Relaxed structures from a DFT study of a Ga vacancy near the interface of SiO2 on the polar faces of GaN

They can include metastable forms and reference structures, such as a clean host or a free molecule. Learned potentials proposed many of the starting structures, and made any amorphous part.

A periodic cell (Ga78H6N75O73Si33, charge -1, net moment 2 μB), relaxed in HSE06:
265
Lattice="11.4786 0 0 -0.4415 11.4701 0 0.483 -0.349 25.1699" pbc="T T T"
N 2.296 8.882 0.429
N 8.458 7.239 0.496
N 4.591 11.151 0.586
N 9.382 4.214 0.69
N 6.245 4.91 0.721
N 3.219 5.766 0.701
N 0.119 6.51 0.714
N 5.408 8.048 0.67
N 1.89 0.495 0.848
N 10.713 9.603 0.812
N 7.72 10.387 0.831
N 10.313 1.225 0.901
N 7.198 1.963 0.885
N 1.009 3.505 0.851
N 4.11 2.758 0.958
Ga 8.009 5.462 1.246
Ga 10.26 7.774 1.239
Ga 4.07 9.386 1.21
Ga 1.882 7.095 1.265
Ga 7.191 8.58 1.309
Ga 1.03 10.123 1.325
Ga 6.754 0.151 1.368
Ga 3.722 0.919 1.35
Ga 8.975 2.467 1.436
Ga 2.765 4.033 1.438
Ga 11.12 4.774 1.367
Ga 4.997 6.234 1.356
Ga 0.563 1.741 1.498
Ga 5.88 3.223 1.518
Ga 9.456 10.923 1.479
N 8.059 5.524 3.227
N 1.903 7.087 3.238
N 10.26 7.819 3.219
N 4.087 9.365 3.184
N 6.749 0.158 3.32
N 3.682 0.931 3.322
N 11.144 4.766 3.321
N 4.99 6.28 3.276
N 7.187 8.565 3.254
N 1.023 10.109 3.279
N 0.582 1.719 3.414
N 8.952 2.475 3.383
N 5.874 3.227 3.426
N 2.767 4.018 3.365
N 9.419 10.881 3.397
Ga 0.126 6.57 3.899
Ga 8.502 7.3 3.876
Ga 5.398 8.079 3.946
Ga 2.364 8.854 3.933
Ga 10.742 9.579 3.941
Ga 7.625 10.331 3.918
Ga 4.546 11.11 3.95
Ga 1.915 0.419 3.955
Ga 10.287 1.205 4.017
Ga 7.19 1.932 4.008
Ga 4.09 2.721 3.994
Ga 1.002 3.517 3.997
Ga 9.371 4.28 3.963
Ga 6.314 5.04 3.97
Ga 3.23 5.817 3.951
N 8.697 7.146 5.8
N 5.329 8.065 5.81
N 7.695 10.59 5.831
N 1.902 0.435 5.905
N 7.178 1.962 5.942
N 4.09 2.734 5.938
N 1.001 3.509 5.927
N 9.375 4.279 5.913
N 6.308 5.042 5.913
N 3.231 5.796 5.887
N 0.143 6.572 5.869
N 2.345 8.877 5.885
N 10.753 9.608 5.897
N 4.545 11.135 5.908
N 10.299 1.212 5.96
Ga 3.664 0.935 6.537
Ga 8.945 2.485 6.542
Ga 2.771 4.045 6.532
Ga 11.151 4.79 6.52
Ga 5.02 6.374 6.547
Ga 1.932 7.084 6.502
Ga 4.171 9.322 6.547
Ga 1.041 10.128 6.548
Ga 6.722 0.181 6.592
Ga 0.603 1.719 6.557
Ga 5.865 3.269 6.553
Ga 8.03 5.528 6.614
Ga 10.316 7.855 6.568
Ga 9.45 10.87 6.568
N 1.928 7.085 8.442
N 6.779 0.194 8.527
N 3.673 0.955 8.486
N 0.625 1.716 8.52
N 8.944 2.494 8.471
N 5.878 3.28 8.502
N 2.761 4.064 8.465
N 11.155 4.78 8.461
N 5.011 6.32 8.523
N 10.29 7.851 8.512
N 4.136 9.361 8.533
N 1.045 10.146 8.514
N 9.444 10.886 8.494
N 8.055 5.548 8.56
N 7.228 8.62 8.666
Ga 10.283 1.225 9.04
Ga 4.083 2.78 9.043
Ga 0.171 6.564 9.043
Ga 7.187 1.991 9.146
Ga 1.018 3.537 9.11
Ga 9.395 4.263 9.133
Ga 2.357 8.842 9.122
Ga 10.769 9.636 9.149
Ga 4.566 11.166 9.11
Ga 1.95 0.434 9.179
Ga 6.281 5.046 9.243
Ga 3.25 5.83 9.158
Ga 8.483 7.357 9.16
Ga 5.517 8.089 9.153
Ga 7.676 10.356 9.166
N 10.3 1.243 10.942
N 4.033 2.814 10.926
N 0.179 6.574 10.95
N 7.161 1.997 11.101
N 0.976 3.521 11.087
N 9.391 4.225 11.055
N 3.239 5.828 11.083
N 2.374 8.854 11.071
N 10.822 9.609 11.143
N 7.76 10.441 11.132
N 4.552 11.195 11.082
N 8.535 7.313 11.212
N 5.479 8.09 11.249
N 1.977 0.458 11.268
N 6.255 5.015 11.269
Ga 10.331 7.799 11.444
Ga 4.141 9.382 11.447
Ga 0.556 1.709 11.47
Ga 11.137 4.833 11.645
Ga 6.812 0.196 11.716
Ga 3.797 1.102 11.72
Ga 8.958 2.453 11.719
Ga 5.758 3.174 11.71
Ga 9.532 10.956 11.711
Ga 2.759 4.062 11.75
Ga 8.081 5.485 11.782
Ga 1.903 7.056 11.795
Ga 7.264 8.678 11.863
Ga 1.102 10.089 11.897
Ga 4.925 6.324 11.961
O 4.868 2.058 13.185
O 10.76 0.019 13.306
H 2.717 3.943 13.275
H 1.735 6.974 13.307
O 6.551 -0.183 13.439
O 11.02 5.422 13.351
O 8.965 1.937 13.457
O 8.36 5.211 13.531
O 1.414 9.689 13.632
O 7.372 8.972 13.671
O 4.741 6.335 13.795
Si 9.749 0.811 14.313
Si 9.752 5.342 14.319
Si 6.966 10.348 14.422
Si 4.916 2.39 14.797
O 6.066 3.549 14.905
Si 2.307 9.435 14.931
O 8.291 11.166 14.922
O 3.128 8.042 14.966
O 3.425 10.618 14.956
Si 3.882 6.619 15.13
O 3.457 2.896 15.278
O 9.921 4.089 15.307
O 2.748 5.448 15.332
O 9.696 6.688 15.256
O 10.6 1.535 15.493
O 5.328 1.146 15.729
O 5.954 10.157 15.692
O 0.91 3.438 15.762
Si 2.431 3.975 15.922
O 7.405 5.707 16.026
Si 4.622 11.033 15.966
Si 10.847 3.031 16.064
Si 6.791 4.198 16.204
O 1.434 9.503 16.275
Si 8.572 6.805 16.401
O 4.759 6.691 16.539
O 8.199 8.379 16.628
O 7.848 3.144 16.811
O 10.427 9.831 16.878
O 5.616 4.36 17.312
O 2.649 4.037 17.5
Si 8.95 9.543 17.483
Si 0.428 9.553 17.501
O 4.125 10.768 17.482
O 10.333 3.067 17.623
O 8.002 10.835 17.719
Si 5.262 5.849 17.851
O 9.126 6.341 17.855
Si 8.779 3.047 18.139
O 0.485 8.145 18.324
O 0.866 10.769 18.5
O 6.603 6.334 18.677
O 8.47 1.685 18.933
Si 2.728 4.803 18.896
O 4.061 5.731 18.926
Si 4.781 -0.233 19.011
Si 7.916 0.179 19.031
O 9.312 9.084 19.003
O 8.355 4.263 19.139
O 1.44 5.753 19.125
Si 8.136 5.87 19.05
O 6.329 0.158 19.169
O 3.93 1.124 19.27
Si 0.965 7.231 19.572
Si 1.119 -0.203 20.036
O 2.808 3.6 19.953
O 3.912 10.009 19.998
O 2.246 7.942 20.249
O 1.607 1.315 20.317
Si 3.068 2.05 20.288
Si 9.38 10.012 20.334
O 8.594 6.55 20.439
O 8.053 10.921 20.366
O 10.601 11.067 20.402
O 11.222 7.026 20.636
Si 2.785 9.305 20.931
O 1.542 10.332 21.024
Si 9.764 7.289 21.276
O 9.516 8.879 21.457
O 3.927 2.174 21.647
O 5.338 0.052 22.332
O 3.203 8.914 22.454
Si 4.819 1.49 22.789
O 9.639 6.73 22.814
O 5.726 8.98 23.389
O 6.029 2.268 23.537
O 4.923 4.508 23.485
O 11.065 4.612 23.536
O 2.333 5.079 23.543
O 1.097 7.676 23.531
O 9.793 2.254 23.604
O 8.362 4.418 23.625
O 6.974 6.591 23.646
O 1.124 1.208 23.738
O 7.787 -0.23 23.797
O 4.278 6.938 23.796
Si 2.274 8.719 23.788
O 8.33 8.661 23.809
Ga 5.601 10.718 23.771
O 9.909 10.68 23.82
O 3.697 1.063 23.946
Ga 6.599 4.023 23.949
Ga 0.766 5.916 23.928
Si 8.526 7.076 23.931
O 1.659 10.231 23.866
Si 9.795 3.789 24.038
Ga 10.858 0.918 24.101
Si 3.78 5.412 24.079
Si 5.736 7.585 24.077
Si 8.447 10.192 24.236
Si 2.317 0.304 24.264
H 7.658 1.584 25.031
H 1.5 3.103 25
H 11.148 9.376 24.968
H 4.666 2.427 25.114

A periodic cell (Ga78H6N75O73Si33, charge -2, net moment 1 μB), relaxed in HSE06:
265
Lattice="11.4786 0 0 -0.4415 11.4701 0 0.483 -0.349 25.1699" pbc="T T T"
N 2.297 8.887 0.429
N 8.461 7.249 0.496
N 4.596 11.157 0.586
N 9.384 4.22 0.689
N 6.249 4.915 0.721
N 3.222 5.77 0.704
N 0.122 6.515 0.719
N 5.411 8.055 0.673
N 1.893 0.501 0.848
N 10.717 9.61 0.807
N 7.722 10.395 0.817
N 10.315 1.231 0.896
N 7.202 1.966 0.882
N 1.012 3.51 0.854
N 4.114 2.762 0.96
Ga 10.262 7.784 1.248
Ga 4.074 9.392 1.221
Ga 8.013 5.471 1.255
Ga 1.885 7.101 1.276
Ga 7.194 8.596 1.329
Ga 1.03 10.129 1.334
Ga 6.761 0.155 1.387
Ga 3.727 0.923 1.361
Ga 8.976 2.47 1.446
Ga 2.768 4.036 1.445
Ga 11.121 4.778 1.377
Ga 5.002 6.24 1.363
Ga 0.562 1.744 1.507
Ga 5.886 3.225 1.525
Ga 9.454 10.927 1.489
N 8.061 5.533 3.229
N 1.905 7.092 3.243
N 10.262 7.826 3.22
N 4.09 9.37 3.185
N 6.75 0.165 3.317
N 3.684 0.936 3.325
N 11.146 4.772 3.325
N 4.993 6.284 3.277
N 7.191 8.581 3.255
N 1.029 10.114 3.28
N 0.585 1.725 3.416
N 8.955 2.479 3.385
N 5.879 3.232 3.428
N 2.77 4.024 3.368
N 9.431 10.888 3.387
Ga 0.125 6.578 3.907
Ga 8.497 7.319 3.883
Ga 2.37 8.861 3.942
Ga 10.74 9.592 3.948
Ga 1.919 0.426 3.962
Ga 10.286 1.201 4.035
Ga 7.194 1.926 4.025
Ga 4.096 2.725 3.999
Ga 1.003 3.521 4.003
Ga 9.37 4.283 3.97
Ga 6.316 5.044 3.976
Ga 3.235 5.824 3.958
Ga 5.413 8.089 3.956
Ga 7.637 10.355 4.022
Ga 4.558 11.115 3.958
N 8.7 7.144 5.799
N 5.29 8.043 5.808
N 1.912 0.444 5.908
N 4.091 2.74 5.941
N 1.003 3.518 5.932
N 9.374 4.287 5.917
N 6.303 5.047 5.918
N 3.219 5.792 5.89
N 0.141 6.581 5.873
N 2.34 8.886 5.891
N 10.754 9.622 5.898
N 7.689 10.501 5.865
N 4.556 11.138 5.909
N 10.322 1.234 5.967
N 7.172 1.98 5.951
Ga 3.683 0.933 6.532
Ga 8.945 2.478 6.534
Ga 2.769 4.044 6.532
Ga 11.149 4.797 6.518
Ga 5.008 6.369 6.548
Ga 1.931 7.092 6.5
Ga 4.18 9.329 6.541
Ga 1.031 10.138 6.54
Ga 9.371 10.868 6.528
Ga 6.801 0.123 6.55
Ga 0.605 1.724 6.556
Ga 5.872 3.267 6.554
Ga 8.026 5.532 6.613
Ga 10.307 7.875 6.561
N 1.925 7.085 8.445
N 6.784 0.194 8.519
N 3.677 0.956 8.485
N 0.629 1.719 8.527
N 8.947 2.494 8.471
N 5.878 3.282 8.508
N 2.761 4.064 8.467
N 11.153 4.783 8.463
N 5.005 6.314 8.529
N 10.287 7.852 8.513
N 4.135 9.36 8.536
N 1.044 10.148 8.512
N 9.442 10.888 8.486
N 8.054 5.544 8.563
N 7.218 8.602 8.722
Ga 10.28 1.217 9.027
Ga 4.084 2.78 9.038
Ga 0.167 6.567 9.039
Ga 7.187 1.982 9.129
Ga 1.018 3.541 9.101
Ga 9.393 4.258 9.128
Ga 2.354 8.846 9.113
Ga 10.76 9.646 9.13
Ga 7.674 10.352 9.136
Ga 4.58 11.168 9.09
Ga 1.954 0.434 9.164
Ga 6.281 5.046 9.241
Ga 3.245 5.829 9.158
Ga 8.482 7.35 9.163
Ga 5.508 8.082 9.153
N 10.302 1.243 10.94
N 4.032 2.815 10.925
N 0.175 6.574 10.954
N 7.162 1.996 11.097
N 0.979 3.526 11.08
N 9.391 4.224 11.055
N 3.236 5.828 11.087
N 2.369 8.853 11.067
N 10.822 9.613 11.134
N 7.759 10.441 11.126
N 4.552 11.194 11.074
N 8.538 7.307 11.226
N 1.978 0.458 11.265
N 6.255 5.016 11.275
N 5.468 8.086 11.266
Ga 0.561 1.715 11.44
Ga 10.329 7.808 11.431
Ga 4.137 9.383 11.434
Ga 11.136 4.831 11.639
Ga 6.812 0.192 11.702
Ga 3.797 1.098 11.703
Ga 8.959 2.449 11.71
Ga 5.761 3.172 11.697
Ga 2.759 4.061 11.747
Ga 9.528 10.954 11.699
Ga 8.083 5.482 11.783
Ga 1.901 7.058 11.789
Ga 7.261 8.68 11.845
Ga 1.098 10.09 11.884
Ga 4.922 6.323 11.962
O 4.863 2.058 13.185
O 10.737 -0.01 13.312
H 2.706 3.943 13.273
H 1.735 6.977 13.303
O 6.549 -0.171 13.433
O 11.036 5.375 13.364
O 8.973 1.941 13.457
O 8.367 5.197 13.535
O 1.41 9.685 13.627
O 7.367 8.977 13.662
O 4.735 6.319 13.804
Si 9.741 0.803 14.309
Si 9.759 5.323 14.318
Si 6.958 10.351 14.41
Si 4.913 2.385 14.791
O 6.065 3.541 14.909
Si 2.3 9.429 14.923
O 8.273 11.174 14.935
O 3.127 8.039 14.973
O 3.413 10.617 14.96
Si 3.876 6.613 15.131
O 3.457 2.895 15.282
O 9.915 4.085 15.33
O 2.736 5.447 15.343
O 9.701 6.675 15.253
O 10.597 1.524 15.492
O 5.321 1.143 15.731
O 5.945 10.152 15.683
O 0.908 3.427 15.771
Si 2.428 3.969 15.922
O 7.403 5.7 16.028
Si 4.617 11.028 15.961
Si 10.844 3.017 16.066
Si 6.791 4.19 16.204
O 1.425 9.491 16.27
Si 8.576 6.795 16.394
O 4.753 6.684 16.544
O 8.2 8.37 16.623
O 7.845 3.135 16.815
O 10.422 9.83 16.881
O 5.617 4.353 17.316
O 2.651 4.028 17.502
Si 0.424 9.548 17.498
Si 8.944 9.537 17.478
O 4.125 10.761 17.48
O 10.332 3.046 17.63
O 7.992 10.826 17.719
Si 5.261 5.841 17.852
O 9.126 6.334 17.851
Si 8.777 3.037 18.141
O 0.479 8.142 18.325
O 0.869 10.765 18.494
O 6.603 6.327 18.678
O 8.462 1.677 18.937
Si 2.727 4.795 18.896
O 4.062 5.72 18.93
Si 4.774 -0.238 19.009
Si 7.909 0.17 19.033
Si 8.138 5.865 19.049
O 9.301 9.076 18.997
O 8.358 4.256 19.139
O 1.439 5.749 19.118
O 6.323 0.15 19.171
O 3.925 1.121 19.26
Si 0.963 7.225 19.572
Si 1.117 -0.211 20.031
O 2.799 3.593 19.953
O 3.901 10.007 19.996
O 2.247 7.935 20.243
O 1.608 1.305 20.315
Si 3.068 2.044 20.287
Si 9.377 10.005 20.328
O 8.597 6.546 20.435
O 8.049 10.91 20.364
O 10.595 11.065 20.381
O 11.221 7.014 20.634
Si 2.78 9.296 20.935
O 1.528 10.316 21.018
Si 9.765 7.281 21.28
O 9.528 8.874 21.448
O 3.936 2.169 21.637
O 5.33 0.047 22.342
O 3.201 8.905 22.451
Si 4.821 1.49 22.791
O 9.634 6.73 22.815
O 5.725 8.983 23.389
O 6.036 2.272 23.523
O 4.924 4.51 23.488
O 11.065 4.625 23.534
O 2.337 5.088 23.541
O 1.098 7.682 23.53
O 9.81 2.265 23.591
O 8.363 4.413 23.617
O 6.978 6.6 23.648
O 1.127 1.208 23.73
O 7.791 -0.227 23.774
O 4.284 6.94 23.796
Si 2.278 8.722 23.797
O 8.339 8.671 23.792
Ga 5.605 10.721 23.786
O 9.91 10.691 23.802
O 3.694 1.084 23.945
Ga 0.771 5.922 23.942
Si 8.527 7.089 23.939
O 1.678 10.24 23.857
Si 9.798 3.796 24.04
Ga 6.602 4.026 23.959
Ga 10.861 0.924 24.108
Si 3.784 5.416 24.086
Si 5.739 7.592 24.085
Si 8.45 10.201 24.23
Si 2.321 0.312 24.268
H 7.664 1.585 25.029
H 1.502 3.107 25.003
H 11.152 9.38 24.963
H 4.665 2.43 25.116

A periodic cell (Ga78H6N75O73Si33, charge -3), relaxed in HSE06:
265
Lattice="11.4786 0 0 -0.4415 11.4701 0 0.483 -0.349 25.1699" pbc="T T T"
N 2.299 8.887 0.429
N 8.464 7.25 0.494
N 4.597 11.158 0.588
N 9.387 4.221 0.684
N 6.253 4.915 0.718
N 3.225 5.769 0.704
N 0.124 6.515 0.72
N 5.415 8.056 0.674
N 1.894 0.501 0.848
N 10.719 9.611 0.804
N 7.724 10.395 0.813
N 10.316 1.231 0.898
N 7.205 1.966 0.881
N 1.014 3.51 0.858
N 4.117 2.762 0.962
Ga 4.078 9.392 1.23
Ga 8.018 5.474 1.273
Ga 1.887 7.098 1.287
Ga 10.263 7.785 1.268
Ga 7.203 8.592 1.349
Ga 1.029 10.128 1.343
Ga 6.766 0.155 1.396
Ga 3.728 0.924 1.372
Ga 11.121 4.78 1.388
Ga 5.006 6.241 1.37
Ga 0.563 1.744 1.516
Ga 8.979 2.474 1.455
Ga 5.891 3.227 1.532
Ga 2.77 4.036 1.454
Ga 9.454 10.925 1.497
N 8.063 5.529 3.224
N 1.911 7.092 3.245
N 10.27 7.827 3.217
N 4.091 9.373 3.186
N 6.75 0.164 3.318
N 3.684 0.939 3.329
N 11.148 4.772 3.328
N 4.998 6.285 3.278
N 7.199 8.576 3.258
N 1.032 10.116 3.283
N 0.585 1.725 3.421
N 8.958 2.477 3.387
N 5.881 3.231 3.43
N 2.773 4.025 3.373
N 9.432 10.885 3.389
Ga 0.12 6.582 3.927
Ga 2.374 8.86 3.948
Ga 1.918 0.425 3.97
Ga 10.283 1.195 4.045
Ga 7.197 1.925 4.032
Ga 4.1 2.729 4.006
Ga 1.003 3.523 4.011
Ga 9.367 4.29 3.988
Ga 6.329 5.048 3.982
Ga 3.242 5.829 3.966
Ga 8.512 7.309 3.984
Ga 5.431 8.092 3.963
Ga 10.737 9.583 3.956
Ga 7.636 10.339 4.033
Ga 4.56 11.115 3.962
N 8.662 7.187 5.824
N 5.256 8.054 5.804
N 1.912 0.443 5.914
N 4.097 2.743 5.946
N 1.01 3.514 5.937
N 9.386 4.245 5.924
N 6.317 5.053 5.917
N 3.239 5.791 5.895
N 0.182 6.575 5.88
N 2.335 8.891 5.894
N 10.751 9.61 5.9
N 7.679 10.541 5.864
N 4.551 11.146 5.913
N 10.327 1.217 5.975
N 7.168 1.989 5.955
Ga 3.68 0.939 6.532
Ga 8.951 2.47 6.534
Ga 2.774 4.049 6.528
Ga 11.144 4.804 6.505
Ga 5.031 6.375 6.541
Ga 1.94 7.089 6.498
Ga 10.242 7.832 6.517
Ga 4.167 9.338 6.541
Ga 1.016 10.129 6.535
Ga 9.368 10.848 6.524
Ga 6.793 0.141 6.552
Ga 0.603 1.723 6.554
Ga 5.883 3.287 6.552
Ga 8.072 5.601 6.561
N 1.931 7.087 8.45
N 6.778 0.204 8.525
N 3.676 0.961 8.489
N 0.628 1.721 8.532
N 8.947 2.491 8.477
N 5.878 3.288 8.512
N 2.764 4.068 8.467
N 11.155 4.785 8.459
N 5.007 6.32 8.529
N 10.289 7.853 8.511
N 4.128 9.367 8.542
N 1.041 10.15 8.511
N 9.438 10.889 8.488
N 8.058 5.546 8.552
N 7.205 8.619 8.772
Ga 10.279 1.216 9.024
Ga 4.086 2.786 9.033
Ga 0.164 6.572 9.024
Ga 7.188 1.989 9.127
Ga 1.018 3.548 9.088
Ga 9.389 4.266 9.111
Ga 8.48 7.354 9.118
Ga 2.348 8.849 9.109
Ga 10.755 9.64 9.111
Ga 7.671 10.365 9.138
Ga 4.578 11.172 9.089
Ga 1.952 0.434 9.155
Ga 6.295 5.056 9.222
Ga 3.25 5.833 9.153
Ga 5.498 8.088 9.15
N 10.306 1.245 10.945
N 4.033 2.818 10.924
N 9.392 4.226 11.049
N 0.174 6.575 10.95
N 7.162 2.001 11.101
N 0.983 3.534 11.072
N 3.237 5.83 11.087
N 2.364 8.856 11.067
N 10.821 9.619 11.126
N 7.757 10.454 11.134
N 4.55 11.197 11.078
N 8.534 7.31 11.224
N 1.977 0.46 11.265
N 6.256 5.022 11.274
N 5.459 8.09 11.279
Ga 0.567 1.724 11.416
Ga 10.321 7.813 11.399
Ga 4.131 9.386 11.43
Ga 11.136 4.834 11.627
Ga 6.808 0.198 11.703
Ga 3.793 1.1 11.696
Ga 8.961 2.453 11.705
Ga 5.763 3.182 11.681
Ga 2.758 4.065 11.741
Ga 9.529 10.955 11.696
Ga 8.086 5.489 11.77
Ga 1.896 7.059 11.781
Ga 7.261 8.683 11.827
Ga 1.092 10.091 11.876
Ga 4.923 6.326 11.957
O 4.853 2.054 13.186
O 10.724 -0.032 13.324
H 2.704 3.942 13.269
H 1.738 6.977 13.298
O 6.544 -0.154 13.441
O 11.05 5.335 13.369
O 8.978 1.944 13.457
O 8.373 5.192 13.528
O 1.406 9.685 13.624
O 7.358 8.986 13.655
O 4.732 6.309 13.808
Si 9.734 0.798 14.307
Si 9.764 5.31 14.309
Si 6.952 10.356 14.405
Si 4.907 2.381 14.785
O 6.061 3.536 14.91
Si 2.296 9.426 14.917
O 8.261 11.18 14.946
O 3.13 8.04 14.977
O 3.404 10.619 14.962
Si 3.873 6.611 15.129
O 9.705 6.666 15.246
O 3.453 2.896 15.284
O 9.906 4.084 15.343
O 2.729 5.45 15.353
O 10.593 1.519 15.494
O 5.31 1.144 15.737
O 5.938 10.15 15.681
O 0.903 3.424 15.777
Si 2.423 3.968 15.921
O 7.402 5.695 16.026
Si 4.612 11.027 15.958
Si 10.838 3.011 16.066
Si 6.789 4.185 16.201
O 1.422 9.482 16.267
Si 8.579 6.787 16.385
O 4.75 6.681 16.547
O 8.203 8.362 16.617
O 7.84 3.129 16.816
O 10.42 9.828 16.881
O 5.618 4.35 17.316
O 2.649 4.022 17.503
Si 0.423 9.543 17.495
Si 8.94 9.531 17.473
O 4.122 10.754 17.479
O 10.328 3.037 17.633
O 7.988 10.82 17.717
O 9.126 6.327 17.845
Si 5.261 5.838 17.851
Si 8.773 3.031 18.14
O 0.475 8.138 18.326
O 0.872 10.76 18.488
O 6.603 6.325 18.677
O 8.455 1.672 18.936
Si 2.726 4.79 18.896
O 4.063 5.713 18.931
Si 4.77 -0.244 19.006
Si 7.905 0.163 19.031
Si 8.139 5.862 19.045
O 9.294 9.069 18.992
O 8.355 4.253 19.137
O 1.439 5.745 19.114
O 6.32 0.141 19.171
O 3.925 1.119 19.253
Si 0.962 7.221 19.572
Si 1.117 -0.218 20.027
O 2.795 3.587 19.952
O 3.895 10.005 19.996
O 2.248 7.93 20.237
O 1.611 1.297 20.312
Si 3.07 2.038 20.287
Si 9.377 9.999 20.323
O 8.599 6.544 20.429
O 8.047 10.903 20.361
O 10.592 11.063 20.366
O 11.22 7.005 20.631
Si 2.777 9.29 20.939
O 1.521 10.305 21.014
Si 9.766 7.275 21.284
O 9.536 8.87 21.441
O 3.944 2.162 21.63
O 5.326 0.041 22.35
O 3.201 8.896 22.449
Si 4.824 1.488 22.795
O 9.629 6.728 22.813
O 5.725 8.982 23.388
O 6.041 2.272 23.514
O 4.925 4.507 23.486
O 11.063 4.633 23.526
O 2.341 5.092 23.537
O 1.102 7.682 23.526
O 9.824 2.269 23.58
O 8.363 4.403 23.604
O 6.982 6.604 23.647
O 1.128 1.201 23.724
O 7.791 -0.229 23.765
O 4.289 6.938 23.794
Si 2.282 8.72 23.805
O 8.346 8.675 23.78
O 1.693 10.243 23.849
Ga 5.606 10.719 23.798
O 9.908 10.697 23.792
O 3.691 1.095 23.942
Si 8.529 7.094 23.947
Si 9.8 3.798 24.041
Ga 6.604 4.027 23.967
Ga 0.774 5.922 23.954
Ga 10.863 0.926 24.117
Si 3.787 5.415 24.091
Si 5.742 7.593 24.092
Si 8.452 10.203 24.231
Si 2.323 0.314 24.273
H 7.667 1.585 25.029
H 1.504 3.108 25.008
H 11.153 9.38 24.961
H 4.664 2.43 25.119
